Compound  Case  Method  Shortest bond length C-H [Å]  Longest bond length C-H [Å]  Bond length C-C [Å]  Height above the adsorbate-free surface's top heavy atom [Å]
clean anatase TiO2(101) surface  C atom (bonded to 3 H and C; one of 2 alike) of intact adsorbed acetylacetone (enol), θ = 0.86 nm⁻²  r2SCAN+rVV10  1.09  1.10  1.49  2.7